{"compound": "Ba1 Nb2 O6 Sr1", "space_group": "No. 225", "method": "TM", "density of states within about 0.4 eV of the Fermi level [states/eV per atom]": 0.255}
{"compound": "Ag2 Cu2 La1 Lu1 Zn6", "space_group": "No. 44", "system": "-0.8% biaxial strain in the (010) plane", "method": "SOGGA11", "density of states within about 0.4 eV of the Fermi level [states/eV per atom]": 0.460}